First-principles data

gaseous MnCp2 (name: bis(cyclopentadienyl)manganese) was studied in r2SCAN-D4//ωB97X-D3(BJ) (remark: a ground state's spin is unsure), where its vertical IE equals 5.80 eV and its IE_ad equals 5.81 eV.

The reaction OH(surface) + HBr(g) → Br(surface) + H2O(g) on rearranged hydroxyl-terminated (OH) hexagonal La2O3(0001) slab in which Br atoms replace 7.5 OH groups per nm² (1.20 nm² supercell) was studied in rev-vdW-DF2//r2SCAN+rVV10 (remark: not checked against measurements; a rebuilt layer, which a real surface needn't reach), where its average reaction energy from zero to this coverage equals -0.75 eV and its mean reaction energy between 5.0 nm⁻² and this coverage equals -0.62 eV.

Within scalar-relativistic r2SCAN, a free pair of neutral nickel and rhenium atoms (lowest-energy state found, with respect to the isolated atoms) (remark: not checked against measurements; lacks spin-orbit coupling, which matters here) is found to have an interatomic potential at 1 Å of 138.4 eV, an interatomic potential at 1.1 Å of 82.36 eV, an interatomic potential at 1.2 Å of 48.95 eV, an interatomic potential at 1.3 Å of 28.90 eV, an interatomic potential at 1.4 Å of 16.64 eV and an interatomic potential at 1.5 Å of 8.913 eV.

the oxidation of the Si–Ge bond in Si(OSiH3)3-GeH3 (a cluster model of native-oxide-covered SiGe) by aqueous peracetic acid (stepwise oxidation mechanism, 3 additional explicit waters, etchant concentration 1 mol/L) was studied in B3LYP-D4/C-PCM (remark: this method missed its lab check; ωB97M-V's barriers for Ge and SiGe are far above those from measured etch rates), where its free energy difference at 25 °C between the two points that fix the ωB97M-V barrier (upper minus lower) equals 73.3 kJ/mol.

A surface Ge atom (bonded to 3 Ge, and to O of the adsorbate; 0.6 Å below the adsorbate-free surface's top heavy atom) beside intact adsorbed HCOOH on clean Ge(100)-p(2×2) surface with asymmetric dimers (surface coverage 0.78 nm⁻²) was studied in PBEsol ΔSCF on r2SCAN+rVV10 geometries (remark: a 3p hole stands in for the 3d one), where its Ge 3d5/2 core-electron binding energy (CEBE) from the adsorbate-free substrate's vacuum level on a scale anchored to one measured line equals 34.27 eV and its XPS chemical shift of Ge 3d5/2 from the substrate component equals 0.44 eV.

Within RPBE//rev-vdW-DF2, the reaction Al(CH3CH(CH2)CH3)Cl2* → AlCl2* + CH3CH(CH2)CH3* on Al/Rh-terminated RhAl(110) (remark: this method puts whole depositions too far uphill) is found to have an energy change of the surface reaction, each species adsorbed on its own of 0.00 eV.

Within r2SCAN, V_O with added H near the a-Al2O3/a-InGaZnO4 interface (distance from interface 2 into the amorphous Al2O3: 1.4 Å) (remark: one site in one model; a nearby site is lower; a lower state of another sort isn't counted; a lower structure may be missing; the passivant doesn't stay bonded at the defect; includes a wider rearrangement of the stack; its depth differs with its charge; not checked against measurements) is found to have a passivation reaction energy referenced to H2 molecules, with the Fermi level at mid-gap of amorphous InGaZnO4 (negative = exothermic) of -1.12 eV.

Within PBEsol, P42/nmc tetragonal HfO2 containing 9.38% titanium on the metal sites (unstressed, disorder represented by a single Hf29Ti3O64 quasirandom cell) (remark: not checked against measurements; the tetragonal cell is distorted, and is tetragonal only on average) is found to have a min(a_pc, b_pc, c_pc) of 5.028 angstrom, a middle pseudocubic lattice parameter of 5.048 angstrom and a largest pseudocubic lattice parameter of 5.189 angstrom.